Computed values

hybrid DFT (HSE06) run on BiMg₂O₆V (space group Pnma) finished: calculated band gap = 4.61 eV
hybrid DFT (HSE06) run on K₃PmTb₂Te₆ (space group C2/m) (remark: 4f levels left out) finished: calculated band gap = 1.88 eV
r2SCAN+rVV10 run on NaSCN·2H₂O (space group C2/c) finished: calculated band gap = 4.51 eV
r2SCAN+rVV10 run on AgHg₂I₆Pa (space group P3̄m1) finished: calculated band gap = 1.21 eV